Compound, Space group, Case, Theory, Remark, Isotropic hyperfine parameter a(⁶⁹Ga) [MHz], "b(⁶⁹Ga) (axial hf term, A∥ = a + 2b) [MHz]"
wurtzite gallium nitride, "P63mc, No. 186", "gold on the gallium site (Au_Ga), charge 0, spin 1, about Cs symmetry, nucleus: Ga with 4 N at 1.94 to 1.95 Å, 3.24 Å from the atom with the most spin, mean of 2 alike", PBEsol on HSE06 geometries, the ground state is unsure; the isotropic part lacks core polarization, -20.5, -0.70